DFT results

Compound	Case	Functional	Remark	(4+/3+) CTL above the VBM [eV]	(4+/3+) CTL below the CBM [eV]
alpha-quartz germanium dioxide	Si$_\text{i}$	r2SCAN with HSE06 band edges	a lower state may be missing; an unsure finite-size correction; the host's gap may be too narrow; the carriers probably lie mostly on the host's atoms; the guest may have taken a host atom's site	0.97	4.51